Q: What does DFT-r2SCAN give for Mg4 N12 Ti7 (C2, monoclinic)?
A: The density is 4.32 g/cm3, the signed distance to the hull of all other phases (positive above) is 36 meV/atom and the E_coh is 5.79 eV atom⁻¹.

Q: What does r2SCAN+rVV10 give for Al3 Ca1 O16 Si5 Tl1 (P1̄, triclinic)?
A: The density is 3.46 g/cm3, the signed distance to the hull of all other phases (positive above) is 37 meV/atom and the E_coh is 6.35 eV atom⁻¹.

Q: What does DFT-r2SCAN give for Ag2 O2 S1 (P2₁3, cubic)?
A: The density is 6.06 g/cm3, the signed distance to the hull of all other phases (positive above) is 29 meV/atom and the E_coh is 3.57 eV atom⁻¹.

Task: estimate the DFT-r2SCAN result for ordered BeGe₀.₅Si₀.₅P₂ (I4̄, tetragonal).
Answer: density 2.95 g/cm3, signed distance to the hull of all other phases (positive above) 1 meV/atom and E_coh 4.11 eV atom⁻¹

Task: estimate the DFT-r2SCAN result for C4 Si3 Ti1 (R3m, rhombohedral).
Answer: density 3.56 g/cm3, signed distance to the hull of all other phases (positive above) 210 meV/atom and E_coh 6.40 eV atom⁻¹

Task: estimate the DFT-r2SCAN result for As1 Ca1 O8 P1 Th1 (I4̄m2, tetragonal).
Answer: density 5.20 g/cm3, signed distance to the hull of all other phases (positive above) -14 meV/atom and E_coh 5.97 eV atom⁻¹

Q: What does DFT-r2SCAN give for Cu2Ga2Al4TeS9 (P1)?
A: The density is 3.47 g/cm3 and the signed distance to the hull of all other phases (positive above) is 52 meV/atom.

Task: estimate the DFT-r2SCAN result for Ir2 O7 Th2 (Fd3̄m, cubic).
Answer: density 11.06 g/cm3, signed distance to the hull of all other phases (positive above) 291 meV/atom and E_coh 6.57 eV atom⁻¹

Task: estimate the vdW-DF3-opt2 result for In3 Se11 W4 (P3, trigonal).
Answer: density 7.73 g/cm3 and signed distance to the hull of all other phases (positive above) 44 meV/atom

Q: What does DFT-r2SCAN give for B1 Mg3 Pt5 (P6₃/mcm, hexagonal)?
A: The density is 13.05 g/cm3, the signed distance to the hull of all other phases (positive above) is 231 meV/atom, the E_coh is 4.94 eV atom⁻¹ and the DOS at the Fermi level is 0.29 per eV per atom.

Task: estimate the r2SCAN+rVV10 result for Cd4 Li3 Sb1 Te8 (P4̄, tetragonal).
Answer: density 5.06 g/cm3, signed distance to the hull of all other phases (positive above) 77 meV/atom and E_coh 2.60 eV atom⁻¹

Q: What does r2SCAN+rVV10 give for In2Te5(I) (Cc)?
A: The density is 5.87 g/cm3, the signed distance to the hull of all other phases (positive above) is -11 meV/atom and the E_coh is 2.85 eV atom⁻¹.

Q: What does DFT-r2SCAN give for K1 P3 Zn4 (R3̄m, rhombohedral)?
A: The density is 4.10 g/cm3, the signed distance to the hull of all other phases (positive above) is -8 meV/atom and the E_coh is 2.52 eV atom⁻¹.

Task: estimate the DFT-r2SCAN result for Be1 P2 Si1 (Cmmm, orthorhombic).
Answer: density 2.35 g/cm3, signed distance to the hull of all other phases (positive above) 97 meV/atom and E_coh 4.17 eV atom⁻¹

Q: What does DFT-r2SCAN give for Ga7 Ir3 Nb20 (Pm, monoclinic)?
A: The density is 9.68 g/cm3, the signed distance to the hull of all other phases (positive above) is 43 meV/atom, the E_coh is 6.08 eV atom⁻¹ and the DOS at the Fermi level is 0.82 per eV per atom.

Task: estimate the r2SCAN+rVV10 result for Sb2 Sn3 Te3 (Pmn2₁, orthorhombic).
Answer: density 6.36 g/cm3, signed distance to the hull of all other phases (positive above) 14 meV/atom and E_coh 3.11 eV atom⁻¹

Q: What does DFT-r2SCAN give for La4Pt6O19 (Pn-3)?
A: The density is 8.62 g/cm3, the signed distance to the hull of all other phases (positive above) is 124 meV/atom, the E_coh is 5.23 eV atom⁻¹ and the DOS at the Fermi level is 0.40 per eV per atom.

Q: What does r2SCAN+rVV10 give for BiIn2O3ClF2 (Pbcm)?
A: The density is 7.10 g/cm3, the signed distance to the hull of all other phases (positive above) is 28 meV/atom and the E_coh is 4.21 eV atom⁻¹.

Task: estimate the r2SCAN+rVV10 result for Si₇C₇H₄ (Amm2, orthorhombic).
Answer: density 2.66 g/cm3, signed distance to the hull of all other phases (positive above) 31 meV/atom and E_coh 5.65 eV atom⁻¹

Task: estimate the DFT-r2SCAN result for In2 Pt1 Sc3 (P3̄m1, trigonal).
Answer: density 7.50 g/cm3, signed distance to the hull of all other phases (positive above) 126 meV/atom, E_coh 4.48 eV atom⁻¹ and DOS at the Fermi level 0.55 per eV per atom

Task: estimate the DFT-r2SCAN result for Ba1 S5 Si2 (R3̄c, rhombohedral).
Answer: density 2.90 g/cm3, signed distance to the hull of all other phases (positive above) -28 meV/atom and E_coh 4.55 eV atom⁻¹

Q: What does DFT-r2SCAN give for ordered Sc₂Te₀.₅S₂.₅ (C2/m, monoclinic)?
A: The density is 3.41 g/cm3, the signed distance to the hull of all other phases (positive above) is 27 meV/atom and the E_coh is 5.36 eV atom⁻¹.

Q: What does DFT-r2SCAN give for Pt1 Sb3 Sc7 Te3 (R3, rhombohedral)?
A: The density is 5.97 g/cm3, the signed distance to the hull of all other phases (positive above) is 76 meV/atom, the E_coh is 4.65 eV atom⁻¹ and the DOS at the Fermi level is 0.42 per eV per atom.

Q: What does r2SCAN+rVV10 give for Cs3 Pt1 Rb1 Te1 (Pmc2₁, orthorhombic)?
A: The density is 5.17 g/cm3 and the E_coh is 2.61 eV atom⁻¹.

Task: estimate the r2SCAN+rVV10 result for Cd1 In2 S6 Zr1 (I4₁md, tetragonal).
Answer: density 4.42 g/cm3 and E_coh 4.17 eV atom⁻¹

Task: estimate the r2SCAN+rVV10 result for As1 Pd1 Sb1 (P2₁3, cubic).
Answer: density 8.23 g/cm3, signed distance to the hull of all other phases (positive above) 10 meV/atom, E_coh 3.78 eV atom⁻¹ and DOS at the Fermi level 0.24 per eV per atom

Q: What does r2SCAN+rVV10 give for F2 Pb2 Se1 (I4/mmm, tetragonal)?
A: The density is 8.69 g/cm3 and the E_coh is 3.89 eV atom⁻¹.

Task: estimate the DFT-r2SCAN result for As10 Fe19 (P4, tetragonal).
Answer: density 7.33 g/cm3, signed distance to the hull of all other phases (positive above) 41 meV/atom, E_coh 4.08 eV atom⁻¹ and DOS at the Fermi level 0.52 per eV per atom

Q: What does r2SCAN+rVV10 give for D022 NbPd₃?
A: The density is 11.33 g/cm3, the signed distance to the hull of all other phases (positive above) is -44 meV/atom, the E_coh is 5.47 eV atom⁻¹ and the DOS at the Fermi level is 0.45 per eV per atom.

Task: estimate the DFT-r2SCAN result for Ca1 Mg7 Ni2 O10 (C2/m, monoclinic).
Answer: density 4.19 g/cm3, signed distance to the hull of all other phases (positive above) 46 meV/atom and E_coh 5.19 eV atom⁻¹

Q: What does DFT-r2SCAN give for N43 Si24 Y12 (Cmm2, orthorhombic)?
A: The density is 4.15 g/cm3, the signed distance to the hull of all other phases (positive above) is 32 meV/atom and the E_coh is 6.14 eV atom⁻¹.

Task: estimate the DFT-PBEsol result for Ca2 Cu2 Ga1 (Immm, orthorhombic).
Answer: density 4.60 g/cm3 and DOS at the Fermi level 0.47 per eV per atom